First-principles data

At the transition-state theory on r2SCAN+rVV10 level, methoxo(methyl)bis(methylcyclopentadienyl)hafnium adsorbed on a full inhibitor layer of acetic acid (bound by AcOH + OH* → C2H3O2* + H2O; 3.4 per nm²), less one molecule per cell, on amorphous SiO2 with 4.1 OH per nm² (1.45 nm² cell, gas at 10 Pa) (remark: not checked against measurements; one patch of a glass that a learned potential made; the slab has a lower form; with estimated vibrations) shows a log10 of the equilibrium fractional coverage by the intact molecule at 250 °C, ignoring reactions of -5.4.

According to transition-state theory on optB88-vdW//r2SCAN+rVV10, aniline adsorbed on Si(100)-(2×1), with one H on each dimer atom (1.18 nm² cell, gas at 10 Pa) (remark: not checked against measurements) has a log10 of the equilibrium fractional coverage by the intact molecule at 250 °C, ignoring reactions of -8.0.

At the transition-state theory on r2SCAN+rVV10 level, HfCl4 adsorbed on a full inhibitor layer of hexanethiol (bound by HexSH + OH* → C6H13S* + H2O; 4.2 per nm²), less one molecule per cell, on amorphous HfO2 with 6.7 OH per nm² (1.19 nm² cell, gas at 10 Pa) (remark: not checked against measurements; one patch of a glass that a learned potential made; with estimated vibrations) shows a log10 of the equilibrium fractional coverage by the intact molecule at 250 °C, ignoring reactions of 0.0.

At the transition-state theory on rev-vdW-DF2//r2SCAN+rVV10 level, triethylaluminium adsorbed on clean (110) facet of Mo (1.12 nm² cell, gas at 10 Pa) (remark: this method missed its lab check on desorption) shows a log10 of the equilibrium fractional coverage by the intact molecule at 250 °C, ignoring reactions of 0.0.

According to transition-state theory on r2SCAN+rVV10, tricarbonyl(trimethylenemethane)ruthenium adsorbed on a full inhibitor layer of butylphosphonic acid (bound by BuPO3H2 + OH* → PC4H10O3* + H2O; 5.6 per nm²), less one molecule per cell, on Cu2O(100) with 5.6 bridging OH per nm² (a model of copper's native oxide) (1.43 nm² cell, gas at 10 Pa) (remark: not checked against measurements; the reference layer relaxed to a lower form; with estimated vibrations) has a log10 of the equilibrium fractional coverage by the intact molecule at 250 °C, ignoring reactions of -8.4.

According to transition-state theory on HSE06-D3(BJ)//r2SCAN+rVV10, tricarbonyl(cycloheptatriene)molybdenum adsorbed on amorphous MoO3 with 4.1 OH per nm² (a model of molybdenum's native oxide) (1.46 nm² cell, gas at 10 Pa) (remark: not checked against measurements; an electron probably moves on adsorption; one patch of a glass that a learned potential made) has a log10 of the equilibrium fractional coverage by the intact molecule at 250 °C, ignoring reactions of -5.3.

At the transition-state theory on r2SCAN+rVV10 level, NH3 adsorbed on a full inhibitor layer of butanethiol (bound by BuSH → C4H9S* + ½ H2; 5.7 per nm²) on clean (0001) facet of Ru (1.57 nm² cell, gas at 10 Pa) (remark: this method missed its lab check on layers' densities and losses; includes a rearrangement of the surface) shows a log10 of the equilibrium fractional coverage by the intact molecule at 250 °C, ignoring reactions of -12.0.

At the transition-state theory on ωB97M-V//r2SCAN+rVV10 level, HfCl4 adsorbed on a full inhibitor layer of acetic acid (bound by AcOH + OH* → C2H3O2* + H2O; 3.9 per nm²) on a-Ta2O5 (4.7 OH/nm²) (1.27 nm² cell, gas at 10 Pa) (remark: not checked against measurements; one patch of a glass that a learned potential made; the slab has a lower form; with estimated vibrations) shows a log10 of the equilibrium fractional coverage by the intact molecule at 250 °C, ignoring reactions of 0.0.